W substituting for In, with extra H, close to the interface of amorphous Al2O3 with bixbyite-type In2O3(001) (6.6 Å inside the bixbyite In2O3 layer, measured from interface 1) was studied in HISS (remark: one site in one model; the passivant doesn't stay bonded at the defect; an unsure charge correction; not checked against measurements), where its passivation reaction energy Er w.r.t. molecular H2, with the Fermi level midway between the VBM and CBM of In2O3 in the bixbyite structure (negative values exothermic) equals -1.33 eV.
an O vacancy with added 2 H near the interface of amorphous SiO2 on amorphous InGaZnO4 (model 2) (0.4 Å into the amorphous SiO2 from interface 1) was studied in HISS (remark: one site in one model; includes a wider rearrangement of the stack; the passivant doesn't stay bonded at the defect; an unsure charge correction; its depth differs with its charge; not checked against measurements), where its defect passivation energy, H2 molecule reference, mid-gap Fermi level of amorphous InGaZnO4 (negative = energy released) equals -3.81 eV.